DFT results

Calculations on an isolated Cu adatom on Al(111) whose top layer contains Sn at a fraction of 1/4 with r²SCAN+rVV10 (remark: the added element's arrangement is assumed) yield a distance to the nearest Al atom (at the easiest hop's saddle) of 2.33 Å, a height above the clean surface's outermost atom (at the easiest hop's saddle) of 1.08 Å and a magnitude of its Hirshfeld spin moment (at the easiest hop's saddle) of 0.00 μB.